{"formula": "AuK3SeS", "sg": "#161", "xc": "DFT-HSE06", "calculated direct band gap [eV]": 3.376}
{"formula": "AuLaTe", "sg": "#129", "xc": "DFT-HSE06", "remark": "without LO-TO splitting", "highest-frequency Γ mode without LO–TO splitting [cm^-1]": 130}
{"formula": "CdPb4STe4", "sg": "#166", "xc": "DFT-r2SCAN", "cell parameter a [Å]": 4.479, "cell parameter along the c axis [Å]": 54.71, "density [g cm⁻³]": 7.777, "mean nearest-neighbor separation [Å]": 3.125, "minimum first-shell coordination distance d_min of S [Å]": 3.034, "longest S bond length in the first coordination shell [Å]": 3.034}
{"formula": "TlLaSSe", "sg": "#187", "xc": "DFT-PBEsol", "elastic modulus C13 [GPa]": 29.93, "elastic modulus C33 [GPa]": 63.25, "elastic modulus C44 [GPa]": 20.51, "ν_VRH": 0.302, "vL (polycrystal) [km s⁻¹]": 3.274, "polycrystalline transverse sound velocity [km s⁻¹]": 1.744}
{"formula": "WMo3N2", "sg": "#25", "xc": "DFT-HSE06", "enthalpy of formation [eV/atom]": -0.25}
{"formula": "Mg7Se2Te5", "sg": "#160", "case": "+1.8% [11-20]/[0001] shear strain", "xc": "DFT-HSE06", "calculated band gap Eg [eV]": 2.69}
{"formula": "Al4Ta", "sg": "#87", "xc": "DFT-r2SCAN", "density [g cm⁻³]": 6.003, "mean nearest-neighbor separation [Å]": 2.701, "cell parameter a [Å]": 6.540, "cell parameter along the c axis [Å]": 3.737, "mean distance d_avg of the 12 nearest atoms from the Ta site [Å]": 2.817}
{"formula": "ZnAt2", "sg": "#164", "xc": "DFT (LDA)", "bulk modulus K [GPa]": 24}
{"formula": "Lu2MgO4", "sg": "#74", "xc": "DFT-PBEsol", "elastic-constant Debye temperature TD [K]": 363.5}
{"formula": "Be2Na2SbAs", "sg": "#187", "case": "1:1 superlattice", "xc": "DFT-PBEsol", "bulk modulus K [GPa]": 41}
{"formula": "SnCoAg2S4", "sg": "#121", "xc": "DFT-r2SCAN", "remark": "not the ground state", "enthalpy of formation [eV/atom]": -0.38}
{"formula": "InRuSc2", "sg": "#123", "case": "P = 3 GPa", "xc": "DFT-r2SCAN", "ΔV/V0 [%]": -2.803}
{"formula": "Mg6SeTe5", "sg": "#146", "case": "(10-10) plane strained biaxially by +3%, remaining dimensions unchanged", "xc": "BEEF-vdW", "E_strained − E_unstrained [meV/atom]": 14.03, "direction-averaged in-plane stress σip (positive for tension) [GPa]": 2.130}
{"formula": "Ga3AlPAs3", "sg": "Pmm2", "case": "+1.5% biaxial strain in the (001) plane", "xc": "optB86b-vdW", "E_strained − E_unstrained [meV/atom]": 3.497, "direction-averaged in-plane stress σip (positive for tension) [GPa]": 1.624}
{"formula": "CdAlInGeSbAs3", "sg": "P1", "xc": "PET-OMat-S (machine-learned potential)", "enthalpy of formation [eV/atom]": -0.16}
{"formula": "RhPt3", "sg": "#221", "xc": "DFT-PBEsol", "enthalpy of formation [eV/atom]": -0.01}
{"formula": "RhAl7", "sg": "P4/mmm", "xc": "PET-OMAD-S (machine-learned potential)", "remark": "without LO-TO splitting", "highest-frequency Γ mode without LO–TO splitting [cm^-1]": 343}
{"formula": "AuCuGa2O4", "sg": "P-6m2", "xc": "DFT-PBEsol", "remark": "doubtful: the gap is so narrow that the bands may be inverted", "CBM effective mass [mₑ]": 0.43}
{"formula": "ZnSnBaSb2", "sg": "#36", "xc": "vdW-DF3-opt2", "enthalpy of formation [eV/atom]": -0.48}
{"formula": "YCo4Ga", "sg": "F-43m", "case": "-2% uniaxial strain along [001]", "xc": "DFT-PBEsol", "volume per atom [Å3/atom]": 13.2}
{"formula": "FeLa2MgS6", "sg": "#148", "xc": "DFT-HSE06", "remark": "doubtful", "volume per atom [Å3/atom]": 20.2}
{"formula": "AsSeI", "sg": "P3m1", "xc": "r2SCAN+D3(BJ)", "enthalpy of formation [eV/atom]": -0.26}
{"formula": "Rb2TeO3", "sg": "#150", "case": "(0001) in-plane biaxial strain of +1.5%", "xc": "HISS", "calculated band gap Eg [eV]": 5.32}
{"formula": "CoSiO3", "sg": "#51", "xc": "PBEsol+SOC", "magnetic moment per atom [μB per atom]": 0.60}